Calculated properties

InMe3 adsorbed on Ru(0001), with a full layer of H in fcc hollows (non-dissociative adsorption, θ = 0.99 nm⁻²) was studied in vdW-DF2 (remark: not checked against measurements), where its adsorption energy E<sub>ads</sub> (negative = exothermic) equals -0.53 eV.

SiH2Cl2 adsorbed on Si-terminated ZrSi2(021) (axes c < a < b) was studied in rev-vdW-DF2 (remark: this method missed its lab check), where its E<sub>ads</sub> (negative if bound) equals -0.47 eV and its formation energy taking HCl(g), SiH<sub>4</sub>(g) and H<sub>2</sub>(g) as reference states equals -2.06 eV.

Within rev-vdW-DF2//r²SCAN+rVV10, Si(nPr)(OMe)3 adsorbed on amorphous SiO2 with 4.1 Si-CH3 per nm² (non-dissociative adsorption, θ = 0.69 nm⁻²) (remark: not checked against measurements; one small patch, and a learned potential made the glass) is found to have an adsorption energy E<sub>ads</sub> (negative = exothermic) of -0.69 eV.

Within HSE06-D3//r²SCAN+rVV10, ZrCl4 adsorbed on hydroxylated hexagonal La2O3(0001), with 10.0 OH per nm² (coverage 0.83 per nm², intact) (remark: not checked against measurements; one of several forms of this termination; the surface is metastable, as it has a lower form; a bond of the surface opens) is found to have an adsorption energy E<sub>ads</sub> (negative = exothermic) of -4.26 eV.

SiH3(NMe2) adsorbed on fluorinated monoclinic ZrO2(-111), with 18.0 F per nm² (non-dissociative adsorption, θ = 0.75 nm⁻²) was studied in r²SCAN+rVV10 (remark: not checked against measurements; the surface is metastable, as it has a lower form; a bond of the surface opens), where its adsorption energy E<sub>ads</sub> (negative = exothermic) equals -0.80 eV.

H2S adsorbed on bare β-Si3N4(10-10) (coverage 0.76 per nm², intact) was studied in rev-vdW-DF2//r²SCAN+rVV10 (remark: not checked against measurements), where its adsorption energy E<sub>ads</sub> (negative = exothermic) equals -1.09 eV.

HfI<sub>4</sub> adsorbed on Si(100)-(2×1) with one OH and one H per dimer, all OH on the same side of the row (non-dissociative adsorption, θ = 0.85 nm⁻²) was studied in RPBE-D3//r²SCAN+rVV10 (remark: not checked against measurements), where its adsorption energy E<sub>ads</sub> (negative = exothermic) equals -0.87 eV.

Within r²SCAN+rVV10, adsorption system of H<sub>2</sub>S on hydroxylated In<sub>2</sub>O<sub>3</sub>(111) (bixbyite), 3.4 bridging OH nm^-2 (non-dissociative adsorption, θ = 0.56 nm⁻²) (remark: not checked against measurements; at best metastable, as a reacted form is lower in r2SCAN+rVV10) is found to have an adsorption energy E<sub>ads</sub> (negative = exothermic) of -0.62 eV.

EtI adsorbed on amorphous HfO2 with 6.7 OH per nm² (non-dissociative adsorption, θ = 0.84 nm⁻²) was studied in rev-vdW-DF2//r²SCAN+rVV10 (remark: not checked against measurements; one small patch, and a learned potential made the glass), where its adsorption energy E<sub>ads</sub> (negative = exothermic) equals -0.71 eV.

SF<sub>6</sub> on the unhydroxylated, clean rutile TiO<sub>2</sub>(110) slab (non-dissociative adsorption, θ = 0.87 nm⁻²) was studied in HSE06-D3//r²SCAN+rVV10 (remark: not checked against measurements; depends on the slab's thickness), where its adsorption energy E<sub>ads</sub> (negative = exothermic) equals -0.44 eV.

Within ωB97M-V//r²SCAN+rVV10, a substrate-free MoS<sub>2</sub> monolayer with sulfur vacancies on 1/16 of its top-face S sites and adsorbed SiH<sub>3</sub>(NiPr<sub>2</sub>) (non-dissociative adsorption, θ = 0.72 nm⁻²) (remark: not checked against measurements) is found to have an adsorption energy E<sub>ads</sub> (negative = exothermic) of -0.69 eV.

Within optB88-vdW//rev-vdW-DF2, SiO adsorbed on Rh(211) (remark: the same calculation in rev-vdW-DF2 missed its lab check) is found to have an E<sub>ads</sub> (negative if bound) of -3.77 eV and a formation energy taking H<sub>2</sub>O(g), SiH<sub>4</sub>(g) and H<sub>2</sub>(g) as reference states of -2.55 eV.

adsorbed HCl on tetragonal MoSi<sub>2</sub>(112) (Si termination, 4.8 Cl/nm² preadsorbed) (supercell area of 1.24 nm²) was studied in RPBE//rev-vdW-DF2 (remark: the same calculation in rev-vdW-DF2 missed its lab check on clean surfaces), where its E<sub>ads</sub> (negative if bound) equals 0.30 eV and its weakening of adsorption relative to the clean surface (positive if weaker) equals 0.28 eV.

HfBr<sub>4</sub> on amorphous Al<sub>2</sub>O<sub>3</sub> with 7.2 OH/nm² (non-dissociative adsorption, θ = 0.90 nm⁻²) was studied in HSE06-D3//r²SCAN+rVV10 (remark: not checked against measurements; one small patch, and a learned potential made the glass; the surface is metastable, as it has a lower form; a bond of the surface opens), where its adsorption energy E<sub>ads</sub> (negative = exothermic) equals -2.76 eV.

Within RPBE-D3//r²SCAN+rVV10, BCl<sub>3</sub> on a clean germanium (100) surface, p(2×2) reconstruction with asymmetric (buckled) dimers (non-dissociative adsorption, θ = 0.78 nm⁻²) (remark: the same calculation in r2SCAN+rVV10 missed its lab check; partly dissociated, with a bond stretched by over 18%; at best metastable, as a reacted form is lower in r2SCAN+rVV10) is found to have an adsorption energy E<sub>ads</sub> (negative = exothermic) of -0.70 eV.

AlCl3 on AlN(10-10) with full NH2 coverage of the top Al atoms and full H coverage of the top N atoms (one per atom) (coverage 1.08 per nm², intact) was studied in r²SCAN+rVV10 (remark: not checked against measurements; counts from the monomer, though the vapour can be largely dimers), where its adsorption energy E<sub>ads</sub> (negative = exothermic) equals -2.47 eV.

Within RPBE//rev-vdW-DF2, HBr on Mo(111) (remark: the same calculation in rev-vdW-DF2 missed its lab check) is found to have an E<sub>ads</sub> (negative if bound) of -0.05 eV.

3-hexyne adsorbed on TiN(111), with a full layer of O in the places of the next N, and H on one O in three (non-dissociative adsorption, θ = 0.62 nm⁻²) was studied in rev-vdW-DF2 (remark: not checked against measurements; an idealized termination), where its adsorption energy E<sub>ads</sub> (negative = exothermic) equals -0.78 eV.

C<sub>2</sub>H<sub>2</sub>(ads) on clean Ir(111) (non-dissociative adsorption, θ = 0.98 nm⁻²) was studied in vdW-DF2 (remark: the same calculation in r2SCAN+rVV10 missed its lab check), where its adsorption energy E<sub>ads</sub> (negative = exothermic) equals -1.79 eV.

atomic H adsorbed on diamond(111), with one H on each top C atom (coverage 1.14 per nm²) was studied in ωB97M-V//r²SCAN+rVV10 (remark: not checked against measurements), where its adsorption energy E<sub>ads</sub> (negative = exothermic) equals 0.10 eV and its E<sub>ads</sub> (vs. ½ H<sub>2</sub>) equals 2.45 eV.

Within CCSD(T)-corrected RPA+rSE//r²SCAN+rVV10, H<sub>2</sub>O on 4H-SiC(0001) terminated by one H atom per surface Si atom (non-dissociative adsorption, θ = 1.02 nm⁻²) (remark: not checked against measurements) is found to have an adsorption energy E<sub>ads</sub> (negative = exothermic) of -0.08 eV.

Within rev-vdW-DF2//r²SCAN+rVV10, TiCl<sub>4</sub> on Si<sub>0.5</sub>Ge<sub>0.5</sub>(100) with mixed Si–Ge dimers, OH on the Si end and H on the Ge end, on alternate sides of the row (non-dissociative adsorption, θ = 0.82 nm⁻²) (remark: not checked against measurements; one random arrangement of the alloy) is found to have an adsorption energy E<sub>ads</sub> (negative = exothermic) of -0.76 eV.

Within optB88-vdW//rev-vdW-DF2, Si3H8 adsorbed on Ru/Si-terminated CsCl-type RuSi(110) precovered with 1.2 dmbd per nm² (1.7 nm² cell, dmbd: 2,3-dimethylbutadiene) (remark: the same calculation in rev-vdW-DF2 missed its lab check on clean surfaces; an adsorbate has partly split; it may split as it lands) is found to have an E<sub>ads</sub> (negative if bound) of -3.29 eV.

Within r²SCAN+rVV10, tBuNHNH2 adsorbed on bare Cu(111) (coverage 1.14 per nm², intact) (remark: this method missed its lab check) is found to have an adsorption energy E<sub>ads</sub> (negative = exothermic) of -1.37 eV.